- amorphous SiO2 with 4.1 OH per nm², C atom (in a molecule with no bond to the surface; bonded to 2 H and 2 C) of intact adsorbed Si(nPr)(OMe)3, coverage 0.69 per nm²: r²SCAN+rVV10 (remark: one small patch, and a learned potential made the glass; the surface is metastable, as it has a lower form) bond length C-H 1.10 Å, shortest bond length C-C 1.52 Å, longest bond length C-C 1.53 Å, height above the adsorbate-free surface's top heavy atom -0.7 Å
- amorphous HfO2 with 6.7 OH groups/nm², C atom (bonded to H and 2 C; one of 5 alike) of intact adsorbed PhSH, adsorbed at a surface density of 0.84 × 10¹⁴ per cm²: r²SCAN+rVV10 (remark: one small patch, and a learned potential made the glass) bond length C-H 1.08 Å, bond length C-C 1.39 Å, height above the adsorbate-free surface's top heavy atom -0.5 Å
- bare Mo(110) surface, C atom (bonded to H and 2 C, and to Mo of the surface; C-C 1.43 to 1.45 Å, C-surface Mo 2.20 Å; one of 2 alike) of intact adsorbed pyridine, adsorbed at a surface density of 0.89 × 10¹⁴ per cm²: r²SCAN+rVV10 bond length C-H 1.08 Å, height above the adsorbate-free surface's top heavy atom 2.3 Å
- amorphous Al2O3 with 7.2 OH groups/nm², C atom (bonded to 2 H, O and C) of intact adsorbed EtOH, adsorbed at a surface density of 0.90 × 10¹⁴ per cm²: r²SCAN+rVV10 (remark: one small patch, and a learned potential made the glass; the surface is metastable, as it has a lower form) bond length C-H 1.09 Å, bond length C-O 1.45 Å, bond length C-C 1.51 Å, height above the adsorbate-free surface's top heavy atom 1.0 Å